DFT results

Formula & Space group & Functional & Result \\
\hline
monoclinic La$_4$Sb$_2$AsTe & #10 & r2SCAN+rVV10 & interband ε2 (0.5 eV) 2.5; interband ε2 (0.75 eV) 0.57; interband ε2 (1 eV) 0.41; interband ε2 (1.25 eV) 1.7; interband ε2 (1.5 eV) 4.8; interband ε2 (2 eV) 7.6 \\
Ga2SnSe4 & Cccm & r2SCAN+rVV10 & electron density of states mass 0.86 m_e; effective density of conduction states at 300 K 2e+19 per cm³; distance to the next conduction band 0.20 eV; hole mass 0.45 m_e; hole density of states mass 0.80 m_e; effective density of valence states at 300 K 1.8e+19 per cm³ \\
rhombohedral V$_4$MoSe$_9$S & #160 & r2SCAN+rVV10 & elastic constant (C11) 156 GPa; elastic constant (C12) 48.5 GPa; elastic constant (C13) 12.1 GPa; elastic constant (C33) 42.4 GPa; elastic constant (C44) 12.1 GPa; elastic constant (C14) -3.0 GPa \\
tetragonal Y$_2$NiPt$_3$Ge$_4$ & #115 & r2SCAN & states at the Fermi level per eV per atom of its element (Y 4d) 0.78; states at the Fermi level per eV per atom of its element (Ni 3d) 1.03; states at the Fermi level per eV per atom of its element (Pt 5d) 0.35; states at the Fermi level per eV per atom of its element (Ge 4s) 0.081; states at the Fermi level per eV per atom of its element (Ge 4p) 0.39 \\
triclinic C$_{11}$H$_{13}$N$_5$O$_6$ & #2 & r2SCAN+rVV10 & mean Bader charge (C) 0.27 e; mean Bader charge (H) 0.22 e; mean Bader charge (O) -0.58 e; mean Bader charge (N) -0.46 e \\
orthorhombic Ca$_3$AlAs$_3$ & #62 & r2SCAN & field gradient Vzz (Al) -0.37 ×10²¹ V/m²; field gradient's asymmetry (Al) 0.86; quadrupole coupling size (Al) 1.33 MHz; highest NQR line (Al) 0.358 MHz \\
orthorhombic K$_2$HgSn & #63 & r2SCAN & distance to the next valence band 0.65 eV \\
rhombohedral In$_3$AlO$_6$ & #148 & r2SCAN shifted to the HSE06 gap & onset of direct absorption at 1 per μm 3.87 eV; calculated onset above band gap 0.53 eV; onset of direct absorption at 10 per μm 4.48 eV; direct absorption at 589 nm 0.00 per μm; efficiency of an ideal solar cell 0.5 μm thick by direct absorption 0.3 % \\
HfMnRh4Zn2 & P4/mmm & r2SCAN & mean Bader charge (Hf) 1.74 e; mean Bader charge (Mn) 0.86 e; mean Bader charge (Rh) -0.81 e; mean Bader charge (Zn) 0.33 e \\
rhombohedral Y$_3$Zn$_8$In & #160 & r2SCAN & absorption of a small sphere in water (400 to 700 nm) 18 μm²/μm³; absorption of a small sphere in water (700 to 1350 nm) 3.3 μm²/μm³ \\
monoclinic SrMg$_{11}$Zn & #12 & r2SCAN & interband ε2 (3 eV) 4.2; interband ε2 (5 eV) 0.99 \\
rhombohedral Ba$_2$Au$_6$GaSi$_2$ & #166 & r2SCAN & states at the Fermi level per eV per atom of its element (Ba 5d) 0.48; states at the Fermi level per eV per atom of its element (Au 5d) 0.073; states at the Fermi level per eV per atom of its element (Ga 4s) 0.076; states at the Fermi level per eV per atom of its element (Ga 4p) 0.51; states at the Fermi level per eV per atom of its element (Si 3p) 0.33 \\
rhombohedral Pt$_2$Ag$_3$ & #166 & r2SCAN & bulk modulus 165 GPa \\
tetragonal Mg$_2$Ag$_6$Zn & #136 & r2SCAN & electrons per atom (filled shells, Ag 4d) 9.9; band centre from the Fermi level (filled shells, Ag 4d) -5.15 eV; electrons per atom (filled shells, Zn 3d) 10; band centre from the Fermi level (filled shells, Zn 3d) -7.66 eV \\
monoclinic PbMoCl$_6$ & #15 & r2SCAN+U+rVV10 & sizes of spin moments (with spin-orbit coupling, Mo) 1.42 μB \\
rhombohedral Sr$_4$NiO$_6$ & #167 & r2SCAN+U & electron mass (in the ab plane) 3.7 m_e; electron mass (along c) 4.3 m_e \\
U2W3Si4 & P21/c & r2SCAN & electrons per atom (filled shells, Si 3p) 2.6; band centre from the Fermi level (filled shells, Si 3p) -3.84 eV \\
orthorhombic Sc$_5$CoPd$_2$ & #55 & r2SCAN & largest spin moment within a sphere 1.25 μB; mean spin splitting in the top 1 eV of filled states 0.039 eV; mean spin splitting in the bottom 1 eV of empty states 0.024 eV; largest spin polarisation of a current 22 %; best other order less best altermagnet -0.9 meV per magnetic atom \\
tetragonal HfCo$_4$P$_2$ & #136 & r2SCAN & sizes of spin moments (with spin-orbit coupling, Co) 1.13 μB \\
orthorhombic K$_4$SrSi$_3$O$_9$ & #40 & r2SCAN & calculated band gap 4.94 eV \\
trigonal Co$_7$Ni$_2$ & #162 & r2SCAN & site moments (Ni) 0.73 μB \\
monoclinic LiGaCl$_4$ & #14 & r2SCAN & nearest neighbours (Ga–Cl) 2.16 Å; nearest neighbours (Li–Cl) 2.47 Å \\
orthorhombic LaY$_2$Ni$_3$In$_3$ & #38 & r2SCAN & colour CIELAB (L*) 79; colour CIELAB (a*) 1; colour CIELAB (b*) 4; colour CIELAB (C*) 4 \\
monoclinic LuCrOS$_2$ & #12 & r2SCAN & volume 15.3 Å³/atom \\